DFT results

compound	symmetry	case	functional	remark	result
PtCo2Si6	Immm	-	DFT (PBE)	-	ΔHf -0.5 eV/atom
Na2SnWO6	R-3	-	DFT (PBEsol)	-	volume per atom 12 Å3/atom
orthorhombic FeSb	Cmcm	under biaxial strain of -2.4% in the (001) plane	DFT (PBEsol)	doubtful	strain energy per atom 13.93 meV atom⁻¹
BaLiAgGeSe4	I-4	-	r2SCAN meta-GGA	-	volume per atom 26 Å3/atom